crystal & symmetry & case & method & average lattice thermal conductivity at 600 K (BTE, r2SCAN) with the atomic mass of one element changed [W/mK] & largest eigenvalue of κ$_{lat}$ (r2SCAN, phonon BTE, T = 600 K, one element's mass altered) [W/mK] & r2SCAN BTE phonon thermal conductivity κ$_{ph}$ in the direction of poorest heat conduction at 600 K, with one element assigned a different mass [W/mK] & κ$_{lat}$ anisotropy ratio (max/min) at 600 K from the r2SCAN phonon BTE with mass substitution on a single element & mean phonon thermal conductivity of the isotopically pure crystal at 600 K from the Boltzmann transport equation in r2SCAN, with the mass of one element altered [W/mK] & r²SCAN BTE mode-averaged phonon linewidth normalized by frequency at 600 K with mass substitution on one element [%] \\
\hline
SrCa$_{3}$O$_{4}$ & Cmmm & temperature: 600, mass of: Sr, mass: 40.1 & Boltzmann equation in r2SCAN, with Sr's mass set to 40.1 & 5.58 & 5.76 & 5.29 & 1.09 & 5.60 & 6.10 \\